First-principles data

1. C8H2Cl2O4Zn (space group P21/c, No. 14): r2SCAN+rVV10 volume 12.8 Å³/atom